Simulation summary

Crystal & System & Functional & Remark & Fermi contact term for ⁶⁹Ga [MHz] & Anisotropic part (A∥ − a_iso)/2 of the ⁶⁹Ga hyperfine interaction [MHz] \\
\hline
hexagonal GaN & Sc-on-Ga substitution next to a Li-on-Ga substitution, charge 0, spin 1, about Cs symmetry, nucleus: Ga with 4 N at 1.93 to 1.94 Å, 1.94 Å from the atom with the most spin, mean of 2 alike & PBEsol on HSE06 geometries & the isotropic part lacks core polarization & -37.4 & 1.01 \\